## monoclinic HfO2, space group P21/c, doped with cadmium (3.12% of cation sites) and containing 1.56% compensating oxygen vacancies, stress-free, one quasi-random Hf31CdO63 cell
r2SCAN+rVV10 results
mean Bader charge on Cd atoms: 1.33 e
mean Bader charge on Hf atoms: 2.72 e
mean Bader charge on O atoms: -1.36 e

## tetragonal (P42/nmc) HfO2 with Cd on 6.25% of the cation sites and compensating vacancies on 3.12% of the O sites, stress-free, one quasi-random Hf30Cd2O62 cell
r2SCAN+rVV10 results
remark: the tetragonal cell is distorted, and is tetragonal only on average
mean Bader charge on Cd atoms: 1.36 e
mean Bader charge on Hf atoms: 2.73 e
mean Bader charge on O atoms: -1.36 e

## polar orthorhombic (Pca21) ZrO2 with Cd on 3.12% of the cation sites and compensating vacancies on 1.56% of the O sites, stress-free, one quasi-random Zr31CdO63 cell
r2SCAN+rVV10 results
mean Bader charge on Cd atoms: 1.33 e
mean Bader charge on Zr atoms: 2.69 e
mean Bader charge on O atoms: -1.34 e

## random zinc-blende CdTe0.833Se0.167 alloy
DFT-r2SCAN results
mean Bader charge of Cd: 0.65 e
mean Bader charge of Te: -0.62 e
mean Bader charge of Se: -0.82 e

## monoclinic HfO2, space group P21/c, doped with cadmium (9.38% of cation sites) and containing 4.69% compensating oxygen vacancies, stress-free, one quasi-random Hf29Cd3O61 cell
r2SCAN+rVV10 results
mean Bader charge on Cd atoms: 1.32 e
mean Bader charge on Hf atoms: 2.71 e
mean Bader charge on O atoms: -1.35 e

## antipolar o-ZrO2 (Pbca) with 6.25% Cd cation substitution compensated by 3.12% vacancies on the O sublattice, stress-free, one quasi-random Zr30Cd2O62 cell
r2SCAN+rVV10 results
mean Bader charge on Cd atoms: 1.32 e
mean Bader charge on Zr atoms: 2.68 e
mean Bader charge on O atoms: -1.34 e

## antipolar o-Hf0.5Zr0.5O2 (Pbca) with 9.38% Cd cation substitution compensated by 4.69% vacancies on the O sublattice, stress-free, one quasi-random Zr15Hf14Cd3O61 cell
r2SCAN+rVV10 results
mean Bader charge on Cd atoms: 1.33 e
mean Bader charge on Hf atoms: 2.72 e
mean Bader charge on Zr atoms: 2.68 e
mean Bader charge on O atoms: -1.35 e

## polar orthorhombic (Pca21) Hf0.5Zr0.5O2 with Cd on 6.25% of the cation sites and compensating vacancies on 3.12% of the O sites, stress-free, one quasi-random Hf15Zr15Cd2O62 cell
r2SCAN+rVV10 results
mean Bader charge on Cd atoms: 1.32 e
mean Bader charge on Hf atoms: 2.72 e
mean Bader charge on Zr atoms: 2.68 e
mean Bader charge on O atoms: -1.35 e

## cadmium-doped Hf0.5Zr0.5O2 in the polar Pca2_1 phase, Cd on 3.12% of cation sites with compensating V_O on 1.56% of O sites, stress-free, one quasi-random Zr16Hf15CdO63 cell
r2SCAN+rVV10 results
mean Bader charge on Cd atoms: 1.33 e
mean Bader charge on Hf atoms: 2.73 e
mean Bader charge on Zr atoms: 2.69 e
mean Bader charge on O atoms: -1.35 e

## antipolar o-ZrO2 (Pbca) with 9.38% Cd cation substitution compensated by 4.69% vacancies on the O sublattice, stress-free, one quasi-random Zr29Cd3O61 cell
r2SCAN+rVV10 results
mean Bader charge on Cd atoms: 1.33 e
mean Bader charge on Zr atoms: 2.68 e
mean Bader charge on O atoms: -1.34 e